1. thermal ALD of CoSi on Co/Si-terminated CoSi(100) from CoCp(CO)2, then SiH3N(CH3)2, doses: 10 Pa for 2 s then 100 Pa for 10 s, with 5 s purges: a mean-field microkinetic model on optB88-vdW//rev-vdW-DF2 (worse than guessing on published processes) (remark: this model missed its lab check; growth from the precursor alone may be false; the model has no sink for the precursor's carbon, so any that stays limits growth; self-limited growth, off the film's composition, with solid C favoured) net Co loading per cycle at T = 400 °C 0.61 atoms/nm², net Si loading per cycle at T = 400 °C 1.2 atoms/nm²
2. CoSi₂ growth by thermal ALD from cobalt acetylacetonate, Co(acac)3, and then SiH₃Cl on silicon-terminated CoSi₂(111), doses: 10 Pa for 2 s then 100 Pa for 10 s, with 5 s purges, acac: acetylacetonate: a mean-field microkinetic model on RPBE//rev-vdW-DF2 (worse than guessing on published processes) (remark: this model missed its lab check; growth from the precursor alone may be false; the model has no sink for the precursor's carbon, so any that stays limits growth; no growth of CoSi2; that may be false, as this functional puts deposition too far uphill) net Co loading per cycle at T = 100 °C 0.00 atoms/nm², net Si loading per cycle at T = 100 °C 0.00 atoms/nm², net Co loading per cycle at T = 200 °C 0.00 atoms/nm², net Si loading per cycle at T = 200 °C 0.00 atoms/nm², net Co loading per cycle at T = 400 °C 0.00 atoms/nm², net Si loading per cycle at T = 400 °C 0.00 atoms/nm²